crystal, system, method, remark, frozen-fragment dissociation energy for loss of neutral HfCl [eV]
amorphous HfO₂ after 2.5 per nm² O-to-2 Cl replacements on the bare surface, "recoil ejection of HfCl from the surface, collective outward-normal kick to HfCl including bridging ligands, 3 Hf-O, 3 Hf-Cl and 1 Cl-Hf surface bonds, Hf 3.63 Å below the highest atom, 1.19 nm² cell, 0 K", r2SCAN, not checked against measurements; a learned potential made the glass, 19.34